HfZr5N6 [C2/m]
functional: GGA-PBE
formation energy per atom: -1.77 eV per atom

palladium monosilicide [P4/nmm]
functional: GGA-PBEsol
remark: doubtful: it includes the strain energy of another functional's geometry
formation energy per atom: -0.57 eV per atom
experiment: PdSi (Pnma): formation enthalpy -57.8 kJ/mol

Ba6PbSnO2 [P4/mmm]
functional: SevenNet-0+D3(BJ) (machine-learned potential)
formation energy per atom: -1.52 eV per atom

SiO2 [Pna21]
functional: GGA-PBEsol
formation energy per atom: -2.89 eV per atom
experiment: SiO2 (tridymite): formation enthalpy -217.1 kcal/mol, or -3.138 eV/atom